[r²SCAN] β-silicon carbide, (P_Si + v_Si) complex, polytype 3C, total charge Q = -1, local symmetry Cs: bond length P-C (the shortest at the defect) = 1.704 Å, net spin moment = 2 μB